Calculated properties

PBE+D3(BJ) predicts that Se incorporated on the Br sublattice in BrPPt [P3m1] (substituted fraction x = 1/9) has a DOS within ~0.4 eV of EF of 0.264 states/eV per atom.